Simulation summary

Sc2RuPd (space group P4/mmm) (on the lattice of Sc2RuNi) was studied in HSE06 (remark: doubtful), where its mean Fermi velocity ⟨vF⟩ equals 7.135 10⁵ m/s.
MgZr2Ga (space group P4/mmm) was studied in MS2 (remark: doubtful), where its mean Fermi velocity ⟨vF⟩ equals 3.398 10⁵ m/s.